NaLiCa4Sb2O2 (P-4m2, #115)
functional: G0W0@r2SCAN (with r2SCAN's spin-orbit coupling added)
calculated spin-orbit-corrected G0W0 minimum direct gap: 2.21 eV
calculated ΔEg (direct minus fundamental, SOC-corrected G0W0): 0.04 eV

NaSrHgBi (F-43m, #216), temperature: 300, bands: hse06, carriers: holes, doping: 19
functional: strained cells' stresses (r2SCAN+rVV10)
longitudinal elastic constant cl (input to AMSET): 54 GPa

ZnGeAs2 (zinc germanium diarsenide) (Pmc21, #26)
functional: r2SCAN+rVV10
mass density: 5.37 g/cm3
decomposition energy ΔEd (compound minus competing phases): 26 meV per atom
cohesive energy: 3.16 eV/atom
measured: ZnGeAs2 (chalcopyrite, I-42d): density = 5.32 g/cm³

AlNbO3 (C2/m, #12)
functional: DFT-r2SCAN
mass density: 5.03 g/cm3
decomposition energy ΔEd (compound minus competing phases): 61 meV per atom
cohesive energy: 6.60 eV/atom

Cs7AgPb8 (Pa-3, #205)
functional: r2SCAN+rVV10
atomic volume: 47.0 A^3/atom

Y2ZrIr (Pnma, #62), wavelength: 633, thickness: 10
functional: DFT-r2SCAN
b* color value (+ yellow, − blue): 5
CIE 1976 a,b chroma: 5
solar absorptance of a flat surface: 45 %
visible light transmission (VLT) at 10 nm film thickness: 28 %
width of the spectral range with hyperbolic behavior: 0.00 eV
polarization contrast in reflectance at 633 nm: 6 points

GaSCl (Pbca, #61)
functional: DFT-HSE06
calculated minimum vertical gap between the valence and conduction bands: 4.66 eV
mass density: 2.67 g/cm3
decomposition energy ΔEd (compound minus competing phases): -28 meV per atom

Pt3Al5Ge (P3m1, #156)
functional: DFT-r2SCAN
atomic volume: 17.1 A^3/atom

Na4Li2O (P-3m1, #164), (10-11) facet
functional: DFT-r2SCAN
remark: perhaps lowered by a distortion
surface formation energy: 0.14 J m-2

Rb4NaLu3Ta2O12 (P21212, #18), gap: HSE06, wavelength: 589, thickness: 500
functional: DFT-r2SCAN
calculated Kane energy parameter of the lowest vertical band-to-band transition: 0.20 eV

Ca2HBr2F (P-4m2, #115)
functional: r2SCAN+rVV10
net spin moment: 0.00 μB per atom

Ge2As2S7 (Fdd2)
functional: r2SCAN with the gap of HSE06, with independent particles
thin-film extinction coefficient (k) at λ = 193 nm: 1.20
n_film(193 nm): 2.30

K2TeSe (Pnma, #62)
functional: HSE06+D3
ΔEf: -1.06 eV/atom

Mg2CdTe3 (P42/mmc, #131)
functional: Meep, on r2SCAN with the gap of HSE06
polarization extinction ratio (PER) of the wire grid at 248 nm: 38.4 dB
optical transmission through the wire-grid polarizer (WGP) at 248 nm: 43 %

CaB2C14 (Cmmm)
functional: r2SCAN, quasi-harmonic to first order
average linear CTE at 300 K (r2SCAN): 4.4 ×10⁻⁶ K⁻¹
average linear thermal expansion coefficient from 300 to 1000 K calculated with r2SCAN: 5.8 ×10⁻⁶ K⁻¹
r2SCAN Grüneisen parameter γ at 300 K: 0.50
αV BT (300 K, r²SCAN): 0.69 MPa/K

LaNpO4 (P4/mmm, #123)
functional: r2SCAN+U
compression modulus: 190 GPa